According to rev-vdW-DF2, W5 adsorbed on clean wurtzite ZnO(10-10) (most stable structure located, not reacted with the substrate) (remark: the same calculation in r2SCAN+rVV10 missed its lab check; a larger cell may hold a lower, longer shape; rests on an intact structure that is metastable against reacting with the surface; a cluster reacted with the surface in this method; the flat form isn't level) has a binding energy per atom relative to isolated adatoms (positive = bound) of 3.14 eV, a single-atom removal energy, referenced to an isolated adatom on the surface of 4.12 eV, a formation energy per metal atom (reference: bulk metal) of 2.61 eV, an average binding energy per atom of the supported cluster, free-atom reference (positive = bound) of 6.12 eV and an E_frag (3 + 2 atoms, fragments adsorbed) of 3.99 eV.
According to harmonic transition-state theory on r²SCAN+rVV10//rev-vdW-DF2, hfac* + CH3CH2OH* → Hhfac* + CH3CH2O* on Ir(111) (Hhfac: hexafluoroacetylacetone (enol), hfac: hexafluoroacetylacetonate) (remark: the same calculation in rev-vdW-DF2 missed its lab check on barriers) has a log10(k_rev/s⁻¹) at 300 °C, per site at unit coverages of 13.0.
At the LAK level, ScNiGa2 [Cmcm] (crystal structure from r2SCAN, cell edges a, c, b in order of increasing length) shows a ballistic-limit conductance per cross-sectional area, current crossing the (111) plane of 0.537 ×10¹⁵ S/m².
According to binary-encounter-Bethe (BEB) theory on Hartree-Fock orbitals with an ωB97M-V threshold, gaseous HfCl3(OSiH3) (name: trichloro(siloxo)hafnium) (remark: not checked against measurements; Hartree-Fock's electronic state may differ from DFT's) has a maximum total electron-impact ionization cross section of 17.2 Å² and an energy of the electron-impact ionisation cross-section maximum of 74 eV.
According to r²SCAN+rVV10, polar orthorhombic (Pca21) ZrO2 with Ge on 6.25% of the cation sites ((111) film at -1% biaxial strain, one quasi-random Zr30Ge2O64 cell) has an effective number of nearest neighbors of Ge of 5.4, a d_mean(Ge), bond length of 1.904 Å, an effective number of nearest neighbors of Zr of 6.5, a d_mean(Zr), bond length of 2.129 Å, an effective number of nearest neighbors of O of 3.2 and a d_mean(O), bond length of 2.109 Å.
At the transition-state theory on r²SCAN+rVV10 level, the reaction Si-H* + RuCp2 → Si-Ru(C5H5)* + CpH (RuCp2 = bis(cyclopentadienyl)ruthenium) on H-capped silicon (100)-(2×1) surface, one H on each atom of the dimers (surface cell area 1.18 nm², p = 10 Pa) (remark: not checked against measurements) shows a k_B T² d ln k_des/dT for the gaseous product at 250 °C of 0.55 eV, a log10 of the prefactor of desorption of the gaseous product in s⁻¹ at 250 °C of 18.1 and a log10[k_des(product) (s⁻¹)] at 250 °C of 12.7.
At the ωB97M-V//PBE0-D3(BJ) level, the gas-phase reaction SnMe(NMe2)3 + H2O → SnMe(NMe2)2(OH) + HNMe2 (remark: not checked against measurements) shows a ΔH_rxn at 298 K of -27.7 kJ mol⁻¹, a Gibbs free energy of reaction at 298 K and 1 bar of -38 kJ mol⁻¹, a Gibbs free energy of reaction at 500 K and 1 bar of -46 kJ mol⁻¹ and a Gibbs free energy of reaction at 700 K and 1 bar of -53 kJ mol⁻¹.
At the r²SCAN level, monoclinic (P21/c) Hf0.5Zr0.5O2 with Ce on 6.25% of the cation sites (clamped to the polar phase's (001) plane at -1% biaxial strain, in its own lowest orientation, one quasi-random Hf15Zr15Ce2O64 cell) (remark: not checked against measurements) shows an energy relative to the polar orthorhombic Pca2_1 film of -31.2 meV per formula unit.
According to RPA@PBEsol//r²SCAN+rVV10, W(110) with adsorbed OH and no other surface species or termination layer (intact molecule, surface coverage 0.88 nm^-2) (remark: not checked against measurements; the RPA's k-mesh may be too coarse) has an energy of adsorption, negative when adsorption is favorable of -3.95 eV.
According to ωB97M-V/SMD//B3LYP-D4, the third transition state in the aqueous cleavage of the Si-Si bond of Si(OH)-Si at a corner of a ten-atom cage cut from silicon and capped with H, as on a (111) face (a cluster model of silicon) by F⁻ (3 further explicit waters, etchant at 1 mol/L, associative path; at this point: H transfer) has an IAO atomic charge at the Si centre of 1.14 e and an intrinsic atomic orbital (IAO) charge of the departing silicon of -0.16 e.
According to ωB97M-V//r²SCAN+rVV10, the reaction O-H* + MoO2Cl2 → O-MoO2Cl* + HCl at a full inhibitor layer of butyl(dimethylamino)dimethylsilane (bound by SiMe2(nBu)(NMe2) + H* → SiC6H15* + C2H7N; 2.7 per nm²), less one molecule per cell, on a-Al2O3 with a surface OH coverage of 7.2 per nm² (simulation cell cross-section 1.11 nm²) (remark: not checked against measurements; one patch of a glass that a learned potential made; the reference layer relaxed to a lower form; the slab has a lower form) has an apparent barrier (transition state vs. separated reactants) of -0.16 eV, an E_a from the adsorbed state of 0.91 eV, a ΔE_rxn (separated reactants → adsorbed products) of -0.67 eV and a reaction energy to the fully separated products, referenced to the separated reactants of -0.42 eV.
According to r²SCAN+rVV10, initially bare Al(100), after adsorbing 12.6 F per nm² (1.27 nm² cell) (remark: a rebuilt layer, which a real surface needn't reach) has a broken back-bond count per simulation cell of 32.
At the r²SCAN level, an In atom (bonded to 4 O and 1 H; to 6 O without the defect; 1.93 Å from the defect) at an O vacancy holding two H (charge 0; as two H on metals; the missing O was bonded to 2 In and 2 Zn; nearest metals Zn at 2.1 Å, In at 2.2 Å, Zn at 2.6 Å, In at 3.2 Å and Ga at 3.4 Å) in low-density a-InGaZnO4 (ρ = 5.24 g/cm³) (remark: not checked against measurements; a learned potential made the glass; includes a lasting rearrangement of the glass; with the core hole its sign may differ) shows an initial-state In 1s core-level binding energy shift relative to the In average in the defect-free film of 0.37 eV and an initial-state ΔBE(In 1s) vs. the same atom without the defect of 0.26 eV.
According to ωB97X-D3(BJ), the gas-phase formation of TiHBr3 and Al(CH3)2Br from TiBr4 and AlH(CH3)2 via ligand exchange has a distance between the Ti and Br atoms of the reacting bond in the first reactant of 2.30 Å, a Mayer bond order in reactant 1 of the Ti–Br bond involved in the reaction of 1.24, a net charge on the Ti atom in reactant 1 by Hirshfeld partitioning of 0.30 e, a length of the reacting Al–H bond in the second reactant of 1.59 Å, a MBO(Al–H) for the reacting bond in the second reactant of 0.94 and an Al Hirshfeld charge (reactant 2) of 0.55 e.
At the RPBE//r²SCAN+rVV10 level, the etch reaction 1/2 La2O3(s) + 3 CH3OH(g) → La(OCH3)3(g) + 1.5 H2O(g) of bulk solid phase of La2O3 [P-3m1] (remark: only r2SCAN+rVV10 has a lab check's verdict) shows an energy of the overall reaction per atom removed of 1.13 eV.
At the r²SCAN level, Al-site Hg in w-aluminum nitride (charge-state-specific ground-state geometry) (remark: not checked against measurements) shows a ΔV_rel (q = +1, E_F = E_V) of 11.3 Å³, a relaxation volume in charge state +1 with the Fermi level at the conduction band minimum of 18.0 Å³, a biaxial strain coefficient of the formation energy ((001) plane, tensile strain positive) in charge state +1, Fermi energy at the valence-band maximum of -135 meV/%, a strain derivative of the defect formation energy for uniaxial stress along [100] (tensile strain positive), charge state +1, E_F at the VBM, minimum over defect orientations of -93 meV/% and a max. dE_f/dε over orientations (uniaxial stress ∥ [100], tensile ε > 0, q = +1, E_F = E_VBM) of -26 meV/%.
According to r²SCAN+rVV10, a pseudomorphic Pd film on Re(0001) (remark: this method missed its lab check on wetting) has a first-layer binding energy per atom with respect to isolated gas-phase atoms (positive if bound) of 5.01 eV and a subsurface burial energy of the first monolayer, per atom (negative if burial is favored) of 1.11 eV.
At the harmonic transition-state theory on r²SCAN+rVV10//rev-vdW-DF2 level, CH3OH* + Cl* -> CH3O* + HCl* on Co (0001) (remark: the same calculation in rev-vdW-DF2 missed its lab check on barriers) shows a base-10 logarithm of the per-site forward rate constant in s⁻¹ at 200 °C and unit coverages of 0.3, a base-10 logarithm of the per-site forward rate constant in s⁻¹ at 300 °C and unit coverages of 2.6, a base-10 logarithm of the per-site forward rate constant in s⁻¹ at 400 °C and unit coverages of 4.2 and a log10(k_rev/s⁻¹) at 300 °C, per site at unit coverages of 9.9.
At the r²SCAN+rVV10 level, the ligand transfer F* + TiCl4 → Cl* + TiFCl3, which hands Cl to a top Al atom (originally bonded to 5 F) on alpha-AlF3 (01-12), 5-fold coordinated site (1.92 nm^2 surface supercell) (remark: not checked against measurements; the ligand ends on another atom) shows an energy of the separated products relative to the separated reactants of 0.14 eV and an energy of the desorbed gaseous product relative to its adsorbed state of 0.67 eV.
According to r²SCAN, an O atom (bonded to 1 Ga and 3 Zn at 1.88 to 2.05 Å) in amorphous mixed oxide of indium, gallium and zinc in the atomic proportions 1:3:6 (pristine, quenched model 2) (remark: such values missed their lab check; a learned potential made the glass) has a ¹⁷O quadrupole coupling constant (C_Q) of 3.01 MHz and a quadrupolar asymmetry of 0.46.
According to r²SCAN+rVV10, an antiparallel bilayer of SnSe2 sliding from AbC AcB to AbC BaC stacking (under a vertical pressure of 2 GPa, sites lettered from the bottom, anions in capitals) (remark: this method missed its lab check) has a width of a shear stacking boundary according to the Frenkel-Kontorova model of 2.49 nm.
According to B2GP-PLYP-D3(BJ)//ωB97X-D3(BJ), the gas-phase ion-pair formation e⁻ + ZnMe(NiPr2) → ZnMe⁻ + NiPr2⁺ (rearranged) + e⁻ (remark: not checked against measurements) has a 0 K thermochemical threshold energy of 7.43 eV.
According to r²SCAN, boron interstitial impurity at the (101) twin interface in MnP-type NiSi (1 solute atom per 1.01 nm²) (remark: not checked against measurements) has an E_seg at the most stable site, relative to a bulk NiSi interstitial site (negative = bound) of -2.14 eV.
According to harmonic transition-state theory on RPBE//rev-vdW-DF2, the surface reaction Al(CH3)2Cl_ads → Al(CH3)Cl_ads + CH3_ads at the Al/Ir-terminated (110) surface of IrAl (remark: only an estimate, as no saddle converged) has a log10 of the forward rate constant in s⁻¹ at 200 °C of 13.0, a log10 of the forward rate constant in s⁻¹ at 300 °C of 13.1, a log10 of the forward rate constant in s⁻¹ at 400 °C of 13.1, a log10(k_rev/s⁻¹) at 300 °C, per site at unit coverages of 9.0 and a log10 of the reactive uptake coefficient per gas-surface collision at T = 300 °C of 0.0.